Relaxed structures from a DFT study of interstitial O near the interface of SiO2 on the polar faces of GaN

They can include metastable forms and reference structures, such as a clean host or a free molecule. Learned potentials proposed many of the starting structures, and made any amorphous part.

A periodic cell (Ga79H6N75O74Si33, charge +1, net moment 1 μB), relaxed in r2SCAN:
267
Lattice="11.4786 0 0 -0.4415 11.4701 0 0.483 -0.349 25.1699" pbc="T T T"
N 2.295 8.842 0.415
N 8.457 7.193 0.486
N 4.592 11.101 0.584
N 9.384 4.164 0.678
N 6.247 4.866 0.743
N 3.215 5.725 0.701
N 0.107 6.47 0.688
N 5.405 7.997 0.67
N 1.884 0.447 0.831
N 1.002 3.452 0.822
N 10.704 9.551 0.813
N 7.719 10.339 0.825
N 10.313 1.171 0.888
N 7.2 1.901 0.875
N 4.101 2.704 0.939
Ga 8.025 5.421 1.215
Ga 1.866 7.06 1.228
Ga 10.248 7.724 1.231
Ga 4.063 9.339 1.187
Ga 3.712 0.864 1.327
Ga 11.123 4.728 1.333
Ga 4.988 6.193 1.34
Ga 7.197 8.536 1.295
Ga 1.022 10.079 1.3
Ga 6.754 0.09 1.365
Ga 8.978 2.413 1.411
Ga 2.754 3.978 1.396
Ga 0.56 1.688 1.48
Ga 5.874 3.149 1.477
Ga 9.449 10.875 1.478
N 8.079 5.483 3.225
N 1.877 7.046 3.215
N 10.238 7.765 3.229
N 4.078 9.308 3.196
N 6.747 0.096 3.332
N 3.673 0.877 3.317
N 2.757 3.954 3.332
N 11.148 4.709 3.297
N 4.979 6.234 3.314
N 7.184 8.52 3.254
N 1.013 10.06 3.268
N 0.577 1.662 3.404
N 8.949 2.419 3.369
N 5.865 3.154 3.408
N 9.407 10.828 3.406
Ga 6.338 4.953 3.805
Ga 9.386 4.215 3.934
Ga 3.166 5.753 3.879
Ga 0.104 6.512 3.881
Ga 8.497 7.254 3.914
Ga 5.406 8.058 3.875
Ga 2.338 8.808 3.915
Ga 10.736 9.529 3.932
Ga 4.536 11.066 3.947
Ga 1.906 0.363 3.951
Ga 10.286 1.149 4.008
Ga 7.197 1.867 3.983
Ga 4.071 2.665 3.973
Ga 0.995 3.455 3.977
Ga 7.63 10.293 3.963
O 6.382 4.913 5.787
N 3.17 5.747 5.826
N 1.896 0.372 5.909
N 7.183 1.885 5.924
N 4.082 2.702 5.935
N 1.001 3.445 5.913
N 9.372 4.214 5.889
N 0.099 6.51 5.857
N 8.47 7.253 5.889
N 5.407 8.018 5.853
N 2.343 8.819 5.884
N 10.74 9.542 5.89
N 7.622 10.282 5.927
N 4.54 11.072 5.917
N 10.285 1.138 5.956
Ga 4.946 6.208 6.31
Ga 8.949 2.422 6.532
Ga 11.159 4.715 6.518
Ga 1.869 7.043 6.496
Ga 10.252 7.786 6.529
Ga 9.404 10.797 6.542
Ga 6.752 0.091 6.57
Ga 3.646 0.881 6.555
Ga 0.592 1.657 6.557
Ga 5.853 3.113 6.56
Ga 2.743 3.994 6.558
Ga 8.141 5.502 6.601
Ga 7.148 8.511 6.593
Ga 4.099 9.293 6.584
Ga 1.008 10.074 6.575
N 5.385 5.885 8.082
N 1.796 7.093 8.416
N 6.764 0.102 8.53
N 3.636 0.946 8.504
N 0.607 1.665 8.513
N 8.939 2.424 8.457
N 5.895 3.144 8.483
N 2.718 4.041 8.5
N 11.172 4.7 8.459
N 8.162 5.463 8.536
N 10.203 7.814 8.482
N 9.427 10.797 8.492
N 7.158 8.539 8.565
N 4.096 9.385 8.555
N 1.003 10.106 8.554
N 4.61 6.636 8.892
Ga 10.282 1.149 9.019
Ga 0.069 6.532 9
Ga 7.204 1.882 9.147
Ga 4.061 2.769 9.074
Ga 9.446 4.166 9.14
Ga 1.908 0.406 9.233
Ga 0.982 3.442 9.193
Ga 6.465 4.839 9.226
Ga 8.482 7.274 9.218
Ga 2.32 8.811 9.157
Ga 10.74 9.541 9.214
Ga 7.683 10.326 9.188
Ga 4.523 11.177 9.15
Ga 2.956 5.806 9.272
Ga 5.451 8.237 9.399
N 10.23 1.179 10.894
N 0.198 6.525 10.862
N 3.986 2.791 10.954
N 7.129 1.954 11.09
N 9.355 4.198 11.07
N 2.364 8.806 11.106
N 7.738 10.368 11.134
N 4.521 11.183 11.134
N 0.888 3.426 11.209
N 6.223 4.968 11.197
N 3.146 5.765 11.186
N 8.485 7.275 11.19
N 1.927 0.421 11.283
N 10.782 9.487 11.259
N 5.466 8.144 11.38
Ga 11.1 4.843 11.614
Ga 4.079 9.401 11.62
Ga 6.795 0.162 11.73
Ga 0.425 1.572 11.723
Ga 8.926 2.412 11.681
Ga 5.722 3.128 11.732
Ga 10.33 7.595 11.689
Ga 9.534 10.911 11.696
Ga 3.74 1.08 11.757
Ga 2.691 3.985 11.843
Ga 8.018 5.452 11.779
Ga 1.838 7.033 11.844
Ga 4.894 6.287 11.928
Ga 1.083 10.052 11.924
Ga 7.282 8.637 11.964
O 10.612 6.042 13.05
O 10.979 0.345 13.189
O 4.9 2.058 13.209
H 1.554 7.019 13.34
O 8.952 1.999 13.441
H 2.673 3.823 13.356
O 6.22 11.271 13.462
O 8.176 5.292 13.562
O 7.492 8.944 13.743
O 1.528 9.821 13.656
O 4.828 6.317 13.76
Si 9.849 0.949 14.27
Si 9.598 5.578 14.251
Si 7.116 10.363 14.446
Si 4.984 2.438 14.82
O 3.228 8.088 14.822
O 8.53 11.146 14.771
O 6.088 3.645 14.866
Si 2.438 9.5 14.936
O 10.149 4.252 14.961
O 3.596 10.648 14.963
Si 3.966 6.667 15.088
O 3.535 2.929 15.338
O 2.831 5.503 15.298
O 9.636 6.839 15.263
O 10.617 1.698 15.474
O 5.463 1.211 15.744
O 1 3.528 15.678
O 6.144 10.255 15.749
Si 10.916 3.226 15.944
Si 2.513 4.043 15.926
O 7.398 5.85 16.026
Si 4.773 11.093 15.993
Si 6.803 4.323 16.161
O 1.588 9.523 16.296
Si 8.544 6.96 16.438
O 4.812 6.795 16.505
O 7.926 3.301 16.703
O 8.222 8.539 16.657
O 10.549 9.868 16.844
O 5.641 4.457 17.289
O 10.372 3.373 17.477
O 2.649 4.136 17.509
Si 0.539 9.575 17.501
Si 9.07 9.659 17.487
O 4.249 10.814 17.494
O 8.172 10.992 17.679
Si 5.293 5.954 17.834
O 9.146 6.479 17.86
Si 8.84 3.216 18.051
O 0.551 8.151 18.293
O 0.962 10.777 18.523
O 6.626 6.454 18.661
O 8.6 1.833 18.832
Si 2.783 4.881 18.916
O 4.086 5.852 18.897
Si 4.917 -0.182 19.027
Si 8.054 0.323 18.99
Si 8.154 5.987 19.05
O 9.421 9.199 19.008
O 6.463 0.26 19.134
O 8.367 4.378 19.088
O 1.488 5.799 19.222
O 4.039 1.158 19.293
Si 1.014 7.299 19.595
O 2.967 3.668 19.948
Si 1.237 -0.13 20.043
O 4.07 10.035 20.002
O 1.669 1.419 20.24
O 2.279 8.063 20.248
Si 3.154 2.106 20.275
O 8.193 11.088 20.337
O 8.609 6.641 20.447
Si 9.473 10.108 20.357
O 10.742 11.098 20.479
O 11.251 7.132 20.645
Si 2.902 9.388 20.935
O 1.738 10.505 21.055
Si 9.789 7.37 21.284
O 9.511 8.956 21.478
O 3.953 2.189 21.678
O 5.369 0.027 22.299
O 3.262 8.941 22.468
Si 4.836 1.454 22.788
O 9.677 6.741 22.806
O 5.741 8.94 23.392
O 4.923 4.449 23.497
O 11.066 4.559 23.514
O 2.326 5.017 23.547
O 1.131 7.624 23.479
O 6.047 2.213 23.573
O 9.772 2.198 23.601
O 8.367 4.397 23.627
O 6.977 6.538 23.636
O 1.126 1.18 23.716
Ga 5.606 10.682 23.746
O 7.793 -0.262 23.789
O 4.277 6.89 23.779
O 8.317 8.616 23.811
Si 2.285 8.69 23.754
O 9.92 10.627 23.812
O 3.71 0.982 23.933
Ga 6.607 3.98 23.938
Ga 0.757 5.879 23.888
Si 8.534 7.032 23.911
O 1.61 10.176 23.862
Si 9.797 3.739 24.019
Ga 10.861 0.869 24.076
Si 3.775 5.364 24.066
Si 5.738 7.537 24.061
Si 2.308 0.253 24.235
Si 8.449 10.15 24.221
H 7.659 1.511 25.018
H 1.488 3.043 24.968
H 11.133 9.327 24.966
H 4.666 2.372 25.093

A periodic cell (Ga79H6N75O74Si33, charge +1, net moment 1 μB), relaxed in r2SCAN:
267
Lattice="11.4786 0 0 -0.4415 11.4701 0 0.483 -0.349 25.1699" pbc="T T T"
N 2.285 8.861 0.424
N 8.442 7.243 0.471
N 4.579 11.125 0.596
N 9.358 4.199 0.706
N 6.2 4.894 0.705
N 3.195 5.745 0.697
N 0.1 6.501 0.69
N 5.392 8.024 0.671
N 1.876 0.472 0.841
N 1.005 3.468 0.826
N 10.696 9.571 0.818
N 7.707 10.372 0.827
N 10.312 1.188 0.889
N 7.17 1.936 0.877
N 4.096 2.732 0.958
Ga 7.956 5.479 1.157
Ga 1.861 7.078 1.245
Ga 10.234 7.746 1.235
Ga 4.053 9.361 1.2
Ga 3.705 0.893 1.339
Ga 11.135 4.754 1.296
Ga 7.173 8.571 1.305
Ga 1.015 10.1 1.306
Ga 6.738 0.124 1.373
Ga 8.957 2.409 1.374
Ga 2.753 4.007 1.422
Ga 4.964 6.222 1.35
Ga 0.555 1.709 1.493
Ga 5.864 3.204 1.506
Ga 9.441 10.892 1.481
N 7.977 5.571 3.142
N 1.869 7.053 3.239
N 10.229 7.776 3.237
N 4.069 9.332 3.209
N 6.739 0.143 3.339
N 3.667 0.902 3.326
N 11.144 4.726 3.287
N 4.95 6.277 3.296
N 7.16 8.567 3.264
N 1.005 10.077 3.274
N 0.573 1.681 3.418
N 8.944 2.438 3.362
N 5.863 3.21 3.428
N 2.754 3.984 3.359
N 9.405 10.849 3.408
Ga 9.314 4.29 3.583
Ga 3.187 5.78 3.936
Ga 0.096 6.524 3.893
Ga 8.474 7.295 3.908
Ga 5.388 8.068 3.909
Ga 2.33 8.822 3.919
Ga 10.731 9.541 3.939
Ga 4.531 11.09 3.949
Ga 1.906 0.377 3.963
Ga 10.288 1.167 4.019
Ga 7.182 1.919 3.999
Ga 4.078 2.686 3.992
Ga 0.996 3.469 3.992
Ga 6.277 5.024 3.951
Ga 7.62 10.337 3.961
O 8.931 4.664 5.456
N 1.907 0.36 5.92
N 7.184 1.919 5.943
N 4.117 2.678 5.947
N 1.089 3.41 5.927
N 6.213 5.034 5.913
N 3.189 5.761 5.888
N 0.112 6.495 5.879
N 8.461 7.359 5.888
N 5.403 8.063 5.891
N 2.341 8.824 5.886
N 10.756 9.509 5.896
N 7.627 10.355 5.924
N 4.539 11.088 5.918
N 10.332 1.063 5.97
N 9.747 3.87 6.185
Ga 1.895 7.052 6.511
Ga 10.255 7.762 6.548
Ga 6.729 0.128 6.577
Ga 3.656 0.887 6.562
Ga 0.62 1.639 6.585
Ga 8.936 2.189 6.635
Ga 5.875 3.224 6.567
Ga 2.816 3.971 6.566
Ga 11.4 4.733 6.635
Ga 7.809 5.739 6.644
Ga 4.908 6.304 6.577
Ga 7.144 8.613 6.577
Ga 4.093 9.319 6.575
Ga 1.012 10.067 6.583
Ga 9.43 10.748 6.558
N 1.933 7.037 8.438
N 6.762 0.126 8.534
N 3.649 0.89 8.515
N 0.618 1.651 8.54
N 8.925 2.392 8.527
N 5.859 3.217 8.511
N 2.736 3.995 8.508
N 11.194 4.703 8.541
N 8.038 5.497 8.533
N 4.988 6.267 8.541
N 10.264 7.775 8.499
N 7.194 8.548 8.543
N 4.126 9.306 8.548
N 9.44 10.78 8.509
N 1.017 10.076 8.564
Ga 0.173 6.526 9.043
Ga 10.299 1.128 9.066
Ga 4.063 2.71 9.085
Ga 9.391 4.192 9.114
Ga 4.544 11.116 9.147
Ga 7.153 1.925 9.177
Ga 1.012 3.424 9.245
Ga 3.214 5.76 9.198
Ga 8.518 7.285 9.223
Ga 5.455 8.023 9.225
Ga 2.341 8.785 9.161
Ga 10.753 9.521 9.234
Ga 7.675 10.331 9.191
Ga 1.919 0.377 9.253
Ga 6.252 4.968 9.262
N 10.248 1.161 10.93
N 0.235 6.517 10.897
N 3.995 2.746 10.964
N 7.127 1.943 11.112
N 9.361 4.194 11.052
N 3.23 5.753 11.117
N 2.381 8.784 11.107
N 7.746 10.354 11.134
N 4.541 11.138 11.125
N 8.512 7.255 11.186
N 5.488 8.041 11.239
N 1.939 0.391 11.303
N 0.911 3.407 11.251
N 6.22 4.944 11.257
N 10.794 9.468 11.27
Ga 4.132 9.331 11.515
Ga 11.111 4.828 11.617
Ga 6.804 0.145 11.729
Ga 8.931 2.404 11.681
Ga 10.353 7.576 11.709
Ga 9.544 10.887 11.718
Ga 3.758 1.036 11.771
Ga 0.443 1.547 11.762
Ga 5.723 3.107 11.759
Ga 2.732 3.988 11.824
Ga 8.023 5.432 11.776
Ga 1.904 6.989 11.817
Ga 7.272 8.605 11.907
Ga 1.103 10.018 11.936
Ga 4.919 6.258 11.975
O 10.622 6.026 13.061
O 10.983 0.319 13.215
O 4.886 2.027 13.221
H 2.766 3.93 13.345
H 1.685 6.92 13.323
O 8.956 1.982 13.443
O 6.648 -0.185 13.463
O 8.183 5.273 13.561
O 7.417 8.921 13.697
O 1.476 9.76 13.676
O 4.817 6.36 13.793
Si 9.835 0.922 14.279
Si 9.599 5.562 14.256
Si 7.083 10.339 14.425
Si 4.968 2.415 14.83
O 8.511 11.107 14.751
O 6.066 3.629 14.873
O 3.183 8.073 14.896
O 10.143 4.237 14.971
Si 2.402 9.489 14.954
O 3.562 10.639 14.956
Si 3.946 6.665 15.125
O 3.516 2.9 15.343
O 2.831 5.478 15.322
O 9.621 6.826 15.265
O 10.588 1.673 15.491
O 0.988 3.499 15.681
O 6.111 10.225 15.729
O 5.451 1.19 15.753
Si 2.501 4.016 15.937
Si 10.902 3.202 15.952
O 7.377 5.839 16.024
Si 4.747 11.071 15.986
Si 6.785 4.311 16.165
O 1.553 9.557 16.311
Si 8.522 6.947 16.435
O 4.798 6.786 16.536
O 8.194 8.526 16.647
O 7.914 3.295 16.705
O 10.508 9.875 16.844
O 5.627 4.44 17.297
O 10.36 3.356 17.486
O 2.631 4.104 17.521
Si 0.498 9.592 17.507
Si 9.028 9.654 17.48
O 4.225 10.799 17.49
O 8.117 10.979 17.673
Si 5.277 5.933 17.854
O 9.124 6.471 17.859
Si 8.826 3.204 18.053
O 0.518 8.168 18.3
O 0.913 10.796 18.528
O 6.609 6.432 18.68
O 8.578 1.82 18.83
Si 2.752 4.869 18.92
O 4.068 5.823 18.914
Si 4.875 -0.173 19.018
Si 8.01 0.317 18.985
O 9.382 9.197 19.002
O 6.419 0.279 19.132
O 8.36 4.366 19.094
Si 8.142 5.974 19.055
O 1.462 5.805 19.194
O 3.989 1.165 19.273
Si 0.996 7.302 19.587
O 2.906 3.667 19.967
O 4.026 10.055 20.005
Si 1.191 -0.131 20.054
O 2.27 8.052 20.237
O 1.637 1.41 20.271
Si 3.118 2.104 20.278
Si 9.433 10.109 20.349
O 8.142 11.073 20.332
O 8.603 6.631 20.449
O 10.69 11.115 20.476
O 11.242 7.13 20.649
Si 2.866 9.386 20.931
O 1.677 10.476 21.054
Si 9.778 7.373 21.28
O 9.494 8.957 21.469
O 3.939 2.189 21.667
O 5.344 0.038 22.311
O 3.238 8.945 22.462
Si 4.822 1.472 22.788
O 9.663 6.763 22.81
O 5.715 8.967 23.396
O 4.89 4.468 23.47
O 11.05 4.586 23.545
O 2.302 5.053 23.538
O 1.101 7.664 23.489
O 6.035 2.235 23.562
O 9.762 2.22 23.633
O 8.345 4.409 23.636
O 6.967 6.574 23.632
O 1.125 1.206 23.719
O 7.774 -0.223 23.798
O 4.264 6.911 23.785
Si 2.274 8.712 23.76
O 8.294 8.664 23.79
Ga 5.591 10.706 23.759
O 9.906 10.656 23.81
O 3.702 1.022 23.947
Ga 6.573 4.002 23.928
Ga 0.741 5.917 23.887
Si 8.517 7.085 23.902
O 1.617 10.205 23.869
Si 9.775 3.765 24.033
Ga 10.864 0.89 24.075
Si 3.755 5.385 24.062
Si 5.722 7.563 24.065
Si 2.307 0.282 24.246
Si 8.433 10.19 24.222
H 7.608 1.549 25.02
H 1.509 3.049 24.973
H 11.126 9.341 24.97
H 4.661 2.403 25.112

A periodic cell (Ga79H6N75O74Si33, charge +2), relaxed in r2SCAN:
267
Lattice="11.4786 0 0 -0.4415 11.4701 0 0.483 -0.349 25.1699" pbc="T T T"
N 2.294 8.834 0.417
N 8.453 7.185 0.488
N 4.589 11.092 0.587
N 9.38 4.157 0.682
N 3.21 5.718 0.706
N 0.103 6.464 0.687
N 5.402 7.987 0.674
N 1.881 0.44 0.832
N 0.998 3.444 0.82
N 6.243 4.86 0.752
N 10.701 9.544 0.813
N 7.716 10.33 0.831
N 10.308 1.163 0.888
N 7.195 1.894 0.88
N 4.099 2.696 0.944
Ga 8.022 5.415 1.208
Ga 1.86 7.055 1.219
Ga 10.243 7.718 1.222
Ga 4.061 9.33 1.182
Ga 3.709 0.854 1.319
Ga 11.12 4.721 1.323
Ga 4.983 6.185 1.337
Ga 7.193 8.528 1.291
Ga 1.019 10.072 1.292
Ga 6.751 0.081 1.361
Ga 8.975 2.405 1.405
Ga 2.749 3.968 1.389
Ga 0.555 1.679 1.473
Ga 5.871 3.141 1.476
Ga 9.446 10.868 1.474
N 8.075 5.479 3.231
N 1.87 7.041 3.216
N 10.233 7.762 3.228
N 4.079 9.298 3.204
N 6.743 0.089 3.336
N 3.672 0.868 3.319
N 2.75 3.942 3.332
N 11.144 4.704 3.294
N 4.97 6.224 3.327
N 7.178 8.513 3.26
N 1.011 10.053 3.267
N 0.572 1.653 3.402
N 8.945 2.412 3.37
N 5.861 3.148 3.417
N 9.403 10.821 3.408
Ga 6.337 4.947 3.79
Ga 1.903 0.356 3.943
Ga 9.383 4.208 3.923
Ga 3.15 5.742 3.862
Ga 0.095 6.507 3.868
Ga 8.495 7.251 3.908
Ga 5.405 8.048 3.871
Ga 2.335 8.803 3.907
Ga 10.735 9.524 3.925
Ga 4.534 11.057 3.944
Ga 10.282 1.143 4
Ga 7.195 1.859 3.978
Ga 4.065 2.654 3.964
Ga 0.985 3.446 3.964
Ga 7.627 10.287 3.958
O 6.365 4.925 5.812
N 3.146 5.728 5.826
N 1.894 0.368 5.908
N 7.18 1.882 5.928
N 4.079 2.693 5.935
N 0.986 3.435 5.905
N 9.368 4.21 5.886
N 0.088 6.507 5.851
N 8.469 7.256 5.892
N 5.411 7.985 5.877
N 2.344 8.815 5.884
N 10.741 9.543 5.89
N 7.618 10.277 5.931
N 4.54 11.055 5.925
N 10.279 1.134 5.956
Ga 4.917 6.177 6.253
Ga 3.645 0.869 6.549
Ga 8.947 2.419 6.527
Ga 5.851 3.107 6.544
Ga 2.723 3.968 6.538
Ga 11.155 4.712 6.508
Ga 1.851 7.045 6.476
Ga 10.251 7.791 6.522
Ga 9.403 10.795 6.537
Ga 6.749 0.088 6.567
Ga 0.585 1.648 6.55
Ga 8.156 5.503 6.589
Ga 7.153 8.512 6.594
Ga 4.1 9.276 6.581
Ga 1.008 10.073 6.571
N 5.339 5.925 8.132
N 1.778 7.111 8.4
N 6.759 0.117 8.532
N 3.645 0.939 8.505
N 0.607 1.666 8.511
N 8.932 2.436 8.456
N 5.882 3.207 8.474
N 2.711 4.035 8.484
N 11.173 4.708 8.456
N 8.165 5.486 8.53
N 10.203 7.829 8.48
N 9.429 10.805 8.491
N 7.156 8.543 8.577
N 4.113 9.344 8.566
N 1.01 10.112 8.556
N 4.609 6.644 8.875
Ga 10.28 1.157 9.018
Ga 0.052 6.543 8.998
Ga 7.198 1.901 9.145
Ga 4.057 2.768 9.071
Ga 9.454 4.174 9.139
Ga 1.909 0.412 9.238
Ga 0.972 3.437 9.192
Ga 2.879 5.802 9.224
Ga 8.498 7.295 9.23
Ga 2.316 8.819 9.165
Ga 10.744 9.554 9.218
Ga 7.69 10.344 9.192
Ga 4.526 11.17 9.158
Ga 6.525 4.843 9.27
Ga 5.484 8.277 9.467
N 10.238 1.195 10.892
N 3.999 2.798 10.948
N 0.215 6.537 10.86
N 7.131 1.969 11.085
N 9.369 4.213 11.068
N 3.201 5.794 11.107
N 2.372 8.819 11.112
N 7.746 10.381 11.137
N 4.526 11.187 11.136
N 0.906 3.441 11.214
N 6.242 4.982 11.21
N 8.499 7.29 11.195
N 1.934 0.433 11.289
N 10.787 9.499 11.26
N 5.477 8.159 11.409
Ga 11.114 4.858 11.624
Ga 6.803 0.175 11.736
Ga 0.43 1.581 11.734
Ga 8.934 2.425 11.68
Ga 5.728 3.134 11.747
Ga 10.347 7.608 11.703
Ga 4.079 9.419 11.661
Ga 9.542 10.928 11.702
Ga 3.747 1.089 11.766
Ga 2.718 4.007 11.809
Ga 8.043 5.469 11.794
Ga 1.867 7.044 11.816
Ga 4.92 6.3 11.949
Ga 1.083 10.066 11.933
Ga 7.306 8.655 11.985
O 10.623 6.068 13.052
O 10.983 0.362 13.187
O 4.902 2.062 13.202
H 2.756 3.99 13.33
H 1.659 6.908 13.319
O 8.943 2.001 13.434
O 6.209 11.254 13.457
O 8.192 5.307 13.569
O 1.524 9.797 13.655
O 4.82 6.31 13.764
O 7.498 8.944 13.76
Si 9.846 0.96 14.273
Si 9.613 5.594 14.262
Si 7.113 10.366 14.457
Si 4.983 2.448 14.82
O 3.229 8.087 14.812
O 8.527 11.155 14.76
O 6.093 3.65 14.856
O 10.166 4.258 14.945
Si 2.436 9.498 14.943
O 3.594 10.648 14.954
Si 3.964 6.668 15.1
O 3.528 2.942 15.309
O 2.826 5.508 15.311
O 9.649 6.848 15.275
O 10.613 1.707 15.472
O 5.455 1.216 15.736
O 1.003 3.528 15.676
O 6.138 10.264 15.754
Si 10.918 3.233 15.946
Si 2.513 4.044 15.935
O 7.406 5.855 16.019
Si 4.764 11.099 15.996
Si 6.807 4.329 16.157
O 1.589 9.524 16.3
Si 8.546 6.965 16.446
O 4.815 6.803 16.506
O 7.928 3.304 16.695
O 8.221 8.543 16.658
O 10.55 9.866 16.842
O 5.639 4.461 17.276
O 10.369 3.384 17.474
O 2.656 4.121 17.515
Si 0.537 9.574 17.507
Si 9.073 9.66 17.491
O 4.234 10.824 17.492
O 8.175 10.993 17.675
Si 5.293 5.955 17.836
O 9.146 6.48 17.866
Si 8.837 3.218 18.049
O 0.551 8.147 18.29
O 0.957 10.775 18.529
O 6.626 6.453 18.66
O 8.6 1.833 18.825
Si 2.782 4.877 18.921
O 4.084 5.849 18.894
Si 4.914 -0.18 19.028
Si 8.053 0.323 18.987
O 9.426 9.2 19.01
O 6.462 0.257 19.124
O 8.361 4.377 19.086
Si 8.152 5.986 19.054
O 1.486 5.796 19.217
O 4.041 1.16 19.302
Si 1.012 7.295 19.593
Si 1.235 -0.131 20.05
O 2.966 3.669 19.957
O 4.069 10.033 19.999
O 1.667 1.419 20.245
O 2.276 8.06 20.247
Si 3.151 2.106 20.282
O 8.192 11.088 20.335
Si 9.472 10.108 20.361
O 8.605 6.638 20.453
O 10.742 11.097 20.491
O 11.249 7.13 20.645
Si 2.9 9.386 20.931
O 1.74 10.505 21.059
Si 9.788 7.368 21.284
O 9.504 8.954 21.482
O 3.945 2.189 21.689
O 5.369 0.027 22.296
O 3.262 8.938 22.466
Si 4.833 1.45 22.791
O 9.678 6.737 22.809
O 5.736 8.933 23.398
O 4.92 4.442 23.504
O 11.064 4.548 23.519
O 1.13 7.616 23.48
O 6.043 2.205 23.585
O 9.76 2.188 23.609
O 8.363 4.396 23.637
O 2.32 5.006 23.554
O 6.972 6.528 23.638
O 1.123 1.175 23.721
Si 2.284 8.683 23.747
Ga 5.604 10.676 23.738
O 7.79 -0.267 23.799
O 4.271 6.883 23.783
O 8.308 8.607 23.818
O 9.917 10.616 23.819
O 3.712 0.97 23.94
Ga 6.604 3.972 23.935
Ga 0.751 5.872 23.879
Si 8.53 7.022 23.908
O 1.604 10.167 23.867
Si 9.792 3.73 24.02
Ga 10.857 0.86 24.068
Si 3.77 5.356 24.066
Si 5.734 7.527 24.06
Si 2.306 0.245 24.233
Si 8.445 10.141 24.222
H 7.652 1.504 25.022
H 1.484 3.035 24.965
H 11.129 9.322 24.966
H 4.669 2.364 25.097
